Simulation summary

* Cu3 Mn1 (space group Pm-3m): PBEsol largest spin polarisation along any direction of a current that phonons alone scatter 0.00 %, size of the mean spin polarisation of a current that phonons alone scatter 0.00 %, phonon-limited resistivity at 300 K along the best direction 13.30 μΩ cm